First-principles data

When the reaction Ru(tmm)(CO)3 → Ru(tmm)(CO)2* + CO* (Ru(tmm)(CO)3 = tricarbonyl(trimethylenemethane)ruthenium) at a full inhibitor layer of butanal (bound by butanal → C4H7O* + ½ H2; 5.9 per nm²), less one molecule per cell, on bare Mo(110) (1.54 nm² cell, gas at 10 Pa) is calculated with transition-state theory on optB88-vdW//r²SCAN+rVV10 (remark: not checked against measurements; from a constrained structure, not a true saddle; the inhibitors move aside, over an unknown barrier; the top may be a constrained point on the way into the layer; with estimated vibrations), the Arrhenius activation energy of the reaction from the adsorbed state (250 °C) is 1.86 eV, the log10 of the rate constant of the reaction from the adsorbed state in s⁻¹ (250 °C) is -6.9 and the log10 of the reaction probability per collision (250 °C) is -20.9.
We ran transition-state theory on rev-vdW-DF2//r²SCAN+rVV10 on the reaction HfCp(NMe2)3 → C11H22HfN3* + H* (by C-H scission; HfCp(NMe2)3 = (cyclopentadienyl)tris(dimethylamido)hafnium) at a full inhibitor layer of butylamine (bound by BuNH2 → C4H10N* + ½ H2; 6.1 per nm²), less one molecule per cell, on clean (110) surface of tungsten (1.48 nm² surface unit cell, gas-phase pressure of 10 Pa) (remark: not checked against measurements; from a constrained structure, not a true saddle; the inhibitors move aside, over an unknown barrier; with estimated vibrations) and found that its Arrhenius activation energy of the reaction from the adsorbed state (250 °C) is 5.67 eV, its log10 of the rate constant of the reaction from the adsorbed state in s⁻¹ (250 °C) is -46.4 and its log10 of the reaction probability per collision (250 °C) is -60.6.
We ran transition-state theory on optB88-vdW//r²SCAN+rVV10 on the reaction O-H* + AlMe2(OiPr) → O-AlMe(OiPr)* + CH4 (AlMe2(OiPr) = isopropoxodimethylaluminium) at a full inhibitor layer of acetic acid (bound by AcOH + OH* → C2H3O2* + H2O; 5.4 per nm²), less one molecule per cell, on non-crystalline Al2O3 with 7.2 surface OH groups per square nanometer (1.11 nm² surface unit cell, gas-phase pressure of 10 Pa) (remark: not checked against measurements; one patch of a glass that a learned potential made; the reference layer relaxed to a lower form; the slab has a lower form; with estimated vibrations) and found that its Arrhenius activation energy of the reaction from the adsorbed state (250 °C) is 1.52 eV, its log10 of the rate constant of the reaction from the adsorbed state in s⁻¹ (250 °C) is -1.1, its log10 of the reverse rate constant in s⁻¹ (250 °C) is 6.7 and its log10 of the reaction probability per collision (250 °C) is -6.7.
We ran transition-state theory on r²SCAN+rVV10 on the reaction Ru(dmbd)(CO)3 → Ru(dmbd)(CO)2* + CO* (Ru(dmbd)(CO)3 = tricarbonyl(2,3-dimethylbutadiene)ruthenium) at a full inhibitor layer of butanethiol (bound by BuSH → C4H9S* + ½ H2; 6.1 per nm²), less one molecule per cell, on bare Cu(111) (1.48 nm² cell, gas at 10 Pa) (remark: not checked against measurements; a higher saddle may lie on the way; from a constrained structure, not a true saddle; the inhibitors move aside, over an unknown barrier; the top may be a constrained point on the way into the layer; with estimated vibrations) and found that its Arrhenius activation energy of the reaction from the adsorbed state (250 °C) is 2.62 eV, its log10 of the prefactor of the reaction from the adsorbed state in s⁻¹ (250 °C) is 11.1, its log10 of the rate constant of the reaction from the adsorbed state in s⁻¹ (250 °C) is -14.2, its log10 of the reverse rate constant in s⁻¹ (250 °C) is 1.4 and its log10 of the forward rate per site in s⁻¹, ignoring the reverse reaction (250 °C) is -23.7.
When the reaction O-H* + MoCl5 → O-MoCl4* + HCl at a full inhibitor layer of bis(dimethylamino)dimethylsilane (bound by SiMe2(NMe2)2 + H* → SiC4H12N* + C2H7N; 2.3 per nm²) on hydroxylated m-ZrO2(-111) surface (4.5 bridging OH/nm²) (1.33 nm² surface unit cell, gas-phase pressure of 10 Pa) is calculated with transition-state theory on HSE06-D3(BJ)//r²SCAN+rVV10 (remark: not checked against measurements; a structure isn't fully relaxed; from a constrained structure, not a true saddle; the reference layer relaxed to a lower form; with estimated vibrations), the Arrhenius activation energy of the reaction from the adsorbed state (400 °C) is 3.26 eV, the log10 of the rate constant of the reaction from the adsorbed state in s⁻¹ (400 °C) is -12.0 and the log10 of the reaction probability per collision (400 °C) is -25.7.
We ran transition-state theory on rev-vdW-DF2//r²SCAN+rVV10 on the reaction MoO2Br2 → MoO2Br* + Br* at a full inhibitor layer of acetylacetone (enol) (bound by Hacac → C5H7O2* + ½ H2; 3.4 per nm²) on clean TiN (100) facet (1.78 nm² surface unit cell, gas-phase pressure of 10 Pa) (remark: not checked against measurements; from a constrained structure, not a true saddle; its electronic state is in doubt; the adsorbed precursor is ionized, so this holds only at about one per cell; with estimated vibrations) and found that its Arrhenius activation energy of the reaction from the adsorbed state (400 °C) is 1.13 eV, its log10 of the rate constant of the reaction from the adsorbed state in s⁻¹ (400 °C) is 2.6 and its log10 of the forward rate per site in s⁻¹, ignoring the reverse reaction (400 °C) is -4.5.
When the reaction O-H* + HfCp(OMe)3 → O-Hf(C5H5)(OMe)2* + MeOH (HfCp(OMe)3 = (cyclopentadienyl)trimethoxohafnium) at a full inhibitor layer of acetic acid (bound by AcOH + OH* → C2H3O2* + H2O; 3.4 per nm²) on non-crystalline SiO2 with 4.1 surface OH groups per square nanometer (1.45 nm² surface unit cell, gas-phase pressure of 10 Pa) is calculated with transition-state theory on r²SCAN+rVV10 (remark: not checked against measurements; one patch of a glass that a learned potential made; the slab has a lower form; with estimated vibrations), the Arrhenius activation energy of the reaction from the adsorbed state (250 °C) is 0.44 eV, the log10 of the prefactor of the reaction from the adsorbed state in s⁻¹ (250 °C) is 13.1, the log10 of the rate constant of the reaction from the adsorbed state in s⁻¹ (250 °C) is 8.9, the log10 of the reverse rate constant in s⁻¹ (250 °C) is 10.0 and the log10 of the reaction probability per collision (250 °C) is -6.6.
We ran transition-state theory on r²SCAN+rVV10 on the reaction [C5H7O2]* + HfCp2Me2 → Me* + [C5H7O2]Hf(C5H5)2Me (HfCp2Me2 = bis(cyclopentadienyl)dimethylhafnium) at a full inhibitor layer of acetylacetone (enol) (bound by Hacac + NH2* → C5H7O2* + NH3; 3.4 per nm²) on a-Si3N4 with 4.3 NH2/nm² and 4.3 NH/nm² (1.16 nm² surface unit cell, gas-phase pressure of 10 Pa) (remark: not checked against measurements; from a constrained structure, not a true saddle; its edge-sharing tetrahedra may be unusually reactive; one patch of a glass that a learned potential made; the slab has a lower form; with estimated vibrations) and found that its Arrhenius activation energy of the reaction from the adsorbed state (250 °C) is 5.11 eV, its log10 of the prefactor of the reaction from the adsorbed state in s⁻¹ (250 °C) is 10.9, its log10 of the rate constant of the reaction from the adsorbed state in s⁻¹ (250 °C) is -38.3 and its log10 of the reaction probability per collision (250 °C) is -49.9.
When the reaction tBuCOOH → O2CtBu* + H* (by O-H scission; tBuCOOH = pivalic acid) on bare Ru(0001) (1.01 nm² cell, gas at 10 Pa) is calculated with transition-state theory on r²SCAN+rVV10 (remark: this method missed its lab check on sticking probabilities), the Arrhenius activation energy of the reaction from the adsorbed state (250 °C) is 0.22 eV, the log10 of the prefactor of the reaction from the adsorbed state in s⁻¹ (250 °C) is 12.9, the log10 of the rate constant of the reaction from the adsorbed state in s⁻¹ (250 °C) is 10.8, the log10 of the reverse rate constant in s⁻¹ (250 °C) is -0.7 and the log10 of the reaction probability per collision (250 °C) is 0.0.
When the reaction [C4H9S]* + MoCl5 → Cl* + [C4H9S]MoCl4 at a full inhibitor layer of butanethiol (bound by BuSH + OH* → C4H9S* + H2O; 2.7 per nm²) on amorphous TiO2 with 4.1 OH per nm² (1.46 nm² cell, gas at 10 Pa) is calculated with transition-state theory on HSE06-D3(BJ)//r²SCAN+rVV10 (remark: not checked against measurements; from a constrained structure, not a true saddle; one patch of a glass that a learned potential made; the products lie above the transition state; with estimated vibrations), the Arrhenius activation energy of the reaction from the adsorbed state (400 °C) is 0.23 eV, the log10 of the rate constant of the reaction from the adsorbed state in s⁻¹ (400 °C) is 11.5 and the log10 of the reaction probability per collision (400 °C) is 0.0.
We ran transition-state theory on optB88-vdW//r²SCAN+rVV10 on the reaction O-H* + AlMe2(OiPr) → O-AlMe2* + iPrOH (AlMe2(OiPr) = isopropoxodimethylaluminium) on non-crystalline HfO2 with 6.7 surface OH groups per square nanometer (1.19 nm² surface unit cell, gas-phase pressure of 10 Pa) (remark: r2SCAN+rVV10 missed its lab check on sticking probabilities; includes a rearrangement of the surface; one patch of a glass that a learned potential made) and found that its Arrhenius activation energy of the reaction from the adsorbed state (250 °C) is 0.35 eV and its log10 of the rate constant of the reaction from the adsorbed state in s⁻¹ (250 °C) is 9.5.
We ran transition-state theory on optB88-vdW//r²SCAN+rVV10 on the reaction Hf(NMe2)4 → C8H23HfN4* + H* (by C-H scission; Hf(NMe2)4 = tetrakis(dimethylamido)hafnium) at a full inhibitor layer of pyridine (bound by pyridine → C5H4N* + H*; 3.8 per nm²) on bare TiSi2(001) in the C54 phase (1.57 nm² surface unit cell, gas-phase pressure of 10 Pa) (remark: not checked against measurements; the slab has a lower form; with estimated vibrations) and found that its Arrhenius activation energy of the reaction from the adsorbed state (250 °C) is 2.35 eV, its log10 of the rate constant of the reaction from the adsorbed state in s⁻¹ (250 °C) is -14.5, its log10 of the reverse rate constant in s⁻¹ (250 °C) is 2.8 and its log10 of the reaction probability per collision (250 °C) is -25.8.